Computed values

compound; system; theory; remark; polarisation change across the domain wall [μC cm⁻²]
(21-30) 180° domain wall in wurtzite CuI; IDB* model, kink interval 2½ cells, step mechanism: kink motion, biaxial strain (in the plane perpendicular to the polarization axis): -3%; DFT (r2SCAN); not checked against measurements; 57.2
the 180° domain wall on (11-20) in wurtzite AgI; the armchair inversion boundary, at -3% biaxial strain across the polar axis; r2SCAN+rVV10; not checked against measurements; 50.5